First-principles data

formula & system & theory & remark & initial-state chemical shift of the nitrogen 1s binding energy for one atom 3.6 Å from the centre of the defect, referenced to the perfect lattice [eV] & initial-state chemical shift of the nitrogen 1s binding energy for one atom 4.3 Å from the centre of the defect, referenced to the perfect lattice [eV] \\
\hline
2H-aluminium nitride & complex of a Ca dopant on an Al site and a Sc dopant on an Al site, defect charge of -1 & r2SCAN & such values missed their lab check & -1.13 & 0.07 \\